CoNiAl2 [P4/mmm, #123]; LAK; mean density of states in a window of roughly ±0.2 eV centred on EF: 0.267 states/eV per atom; mean magnitude of the group velocity on the Fermi surface: 7.407 10⁵ m/s; spin polarisation near the Fermi level: 14.58 %; largest atomic spin magnetic moment: 1.169 μ_B
La2TiFeO6 [P4/mmm]; DFT-PBE; mean density of states in a window of roughly ±0.2 eV centred on EF: 0.306 states/eV per atom; spin polarisation near the Fermi level: -41.55 %; largest atomic spin magnetic moment: 2.817 μ_B
PtRu3 [R-3m], -3% uniaxial strain along [1-100]; DFT-PBE; mean density of states in a window of roughly ±0.2 eV centred on EF: 1.012 states/eV per atom; mean magnitude of the group velocity on the Fermi surface: 5.130 10⁵ m/s; energy relative to the unstrained structure: 20.43 meV/atom; uniaxial stress (tension positive): -15.58 GPa
iron platinum (FePt) [Pm-3m, #221]; DFT-PBE (remark: not the ground state); mean density of states in a window of roughly ±0.2 eV centred on EF: 1.395 states/eV per atom; mean magnitude of the group velocity on the Fermi surface: 3.041 10⁵ m/s; spin polarisation near the Fermi level: -81.08 %; largest atomic spin magnetic moment: 3.097 μ_B [experimental value: FePt (CuAuI type, P4/mmm): ordered moment 2.8 μB (for Fe, 300 K, ordered, moment parallel to c, neutron diffraction)]